Computed values

compound  case  functional  remark  distance between the attacked Si and the leaving O [Å]  distance of the molecule's nitrogen atom from the attacked silicon atom [Å]  interatomic distance between the reacting molecule's N and the migrating H [Å]  distance of the transferred hydrogen atom from the leaving oxygen atom [Å]
porous OSG (SiCOH) with CH3/Si = 2/3 (Si27C18O45H54 cell)  reaction Si-O + NH3 → Si-NH2 + H-O of one molecule with one Si-O bond, transition state for attack on a representative 1.63 Å Si–O bond, attacked Si coordinated by 4 O, leaving O by 2 Si at 137° to that bond  r2SCAN+rVV10  the glass is a bond-switching model  2.52  1.84  1.04  1.86